Computed values

When tetragonal intermetallic MoFe2Ni9 (P4/mmm, No. 123) is calculated with r²SCAN, the mean Bader charge on molybdenum atoms is 0.76 e, the mean Bader charge on iron atoms is 0.53 e and the mean Bader charge on nickel atoms is -0.20 e.